DFT results

Compound & Symmetry & System & Theory & Remark & Result \\
\hline
GdMgAlO4 & P21/c & - & HSE06 hybrid DFT & - & calculated bandgap energy 4.7 eV \\
Ti6O7N3(110) surface & Cm & slab: large & r2SCAN meta-GGA & - & r2SCAN-calculated adsorption energy E_ads for OH -1.13 eV \\
Cs3Ca2F7 & I4/mmm & - & HSE06 hybrid DFT & - & calculated bandgap energy 8.5 eV \\
MgPd2Zn(100) surface & I4/mmm & - & r2SCAN meta-GGA & - & electron work function 4.1 eV \\
Ti2OsIr2Ge2 & R3m & - & r2SCAN meta-GGA & - & total magnetic moment per atom 0.0 μ_B/atom \\
InGaTeO6 & P-31c & - & HSEsol & - & ΔEf -1.6 eV/atom \\
Al3TiO6 & P1 & V(Ti)^{×} defect & r²SCAN+U & - & change in net spin moment caused by a single vacancy 0.00 μ_B \\
Lu2Re3Al & P6_3/mmc & He(i) defect & r2SCAN meta-GGA & in a cell of 12 atoms & single-atom helium binding energy in the host -2.92 eV; lattice volume expansion due to a single helium interstitial 5.7 Å^3 \\
Sr2Ca2Ge2S3 & R-3m & - & r²SCAN+rVV10 & - & calculated bandgap energy 0.5 eV \\
NaAu3Hf2O6 & C2/m & - & r2SCAN meta-GGA & - & mass per unit volume 10.09 g/cc; energy above the lowest-energy combination of other phases 81 meV/atom; cohesive energy per atom 5.55 eV/atom \\
CsCu6P2 & P4/mmm & - & r2SCAN meta-GGA & - & total magnetic moment per atom 0.0 μ_B/atom \\
Cs2AgYF6 & Fm-3m & - & r²SCAN+rVV10 & - & total magnetic moment per atom 0.0 μ_B/atom \\
CaMgS2 & R-3m & - & r2SCAN meta-GGA & - & ε∞ (r2SCAN) 4.82 \\
TlBa2IrNb2O9 & R-3m & - & HSE06 hybrid DFT & - & calculated bandgap energy 2.4 eV \\
Ag2CuSbS4 & I-42m & - & HSE06 with spin-orbit coupling & - & ΔEg (smallest vertical gap minus band gap, HSE06 with SOC) 0.00 eV; Eg(HSE06) − Eg(HSE06+SOC) 0.01 eV \\
Cu2Sb-type MnFeAs & - & - & r2SCAN meta-GGA & - & elastic shear modulus 52 GPa; tensile modulus 132 GPa \\
Tb6N5 & R-3m & without spin polarization & r2SCAN meta-GGA & - & mass per unit volume 9.27 g/cc; DOS at EF 0.396 per eV per atom \\
kesterite Cu2BeSnSe4 & - & - & HSE06 hybrid DFT & - & calculated direct band gap 1.30 eV; mass per unit volume 5.45 g/cc; energy above the lowest-energy combination of other phases -3 meV/atom \\
Nb8O & Fmmm & - & r2SCAN meta-GGA & - & mean atomic volume 17 Å³/atom \\
CoNi3As4 & Pmma & - & r2SCAN meta-GGA & - & total magnetic moment per atom 0.0 μ_B/atom \\
In3Bi & I-42d & - & r²SCAN+rVV10 & - & total magnetic moment per atom 0.0 μ_B/atom \\
Ge16PF31 & P1 & - & r²SCAN+D4 & - & calculated bandgap energy 1.1 eV \\
TaWTe(001) surface & P4/nmm & - & r²SCAN+rVV10 & - & electron work function 4.1 eV \\
Bi3Cu3O11 & Pn-3 & - & r2SCAN meta-GGA & - & mean atomic volume 11 Å³/atom \\